Crystal & Space group & Case & Method & Remark & Net spin on the atom (in its Voronoi cell) [electrons] \\
\hline
HfO2 & Pca21 & Si on Hf's site next to interstitial O, charge -1, spin 1/2, about C1 symmetry, nucleus: Hf with 8 O at 2.08 to 2.36 Å, 2.13 Å from the atom with the most spin & r²SCAN on HSE06 geometries & this charge is never the stable one; the electron may be partly the host's own & -0.011 \\